Calculated properties

When the reaction Rh(C2H4)2(Cp)* → Rh(C2H4)(Cp)* + C2H4* on Rh(111) precovered with 3.8 NH per nm² (1.57 nm² cell) is calculated with harmonic transition-state theory on RPBE//rev-vdW-DF2 (remark: only an estimate, as no saddle converged; may be too fast, as any rise to the separated fragments isn't counted; the reactant is unbound in this method, so this means little), the base-10 logarithm of the forward reaction rate constant in s⁻¹ at 200 °C is 4.9, the base-10 logarithm of the forward reaction rate constant in s⁻¹ at 300 °C is 6.7 and the base-10 logarithm of the forward reaction rate constant in s⁻¹ at 400 °C is 7.9.

When decomposition of surface-bound CO into carbon and O adatoms on Ir(211) is calculated with harmonic transition-state theory on r2SCAN+rVV10//rev-vdW-DF2 (remark: the same calculation in rev-vdW-DF2 missed its lab check on barriers), the base-10 logarithm of the forward reaction rate constant in s⁻¹ at 200 °C is -10.2, the base-10 logarithm of the forward reaction rate constant in s⁻¹ at 300 °C is -6.4, the base-10 logarithm of the forward reaction rate constant in s⁻¹ at 400 °C is -3.7, the log10(k_rev/s⁻¹) at 300 °C, per site at unit coverages is 0.7 and the log10 of the reaction probability per incident gas molecule at 300 °C is 0.0.

When the reaction SiH2CH3* → SiHCH3* + H* on Si-terminated C54-TiSi2(111) is calculated with harmonic transition-state theory on rev-vdW-DF2 (remark: this method missed its lab check on barriers), the base-10 logarithm of the forward reaction rate constant in s⁻¹ at 200 °C is 9.7, the base-10 logarithm of the forward reaction rate constant in s⁻¹ at 300 °C is 10.1, the base-10 logarithm of the forward reaction rate constant in s⁻¹ at 400 °C is 10.4 and the log10(k_rev/s⁻¹) at 300 °C, per site at unit coverages is 8.3.

When the reaction CH3NH* → CH3N* + H* on Mo(111) is calculated with harmonic transition-state theory on rev-vdW-DF2 (remark: this method missed its lab check on barriers), the base-10 logarithm of the forward reaction rate constant in s⁻¹ at 200 °C is 5.2, the base-10 logarithm of the forward reaction rate constant in s⁻¹ at 300 °C is 6.7, the base-10 logarithm of the forward reaction rate constant in s⁻¹ at 400 °C is 7.7 and the log10(k_rev/s⁻¹) at 300 °C, per site at unit coverages is 2.4.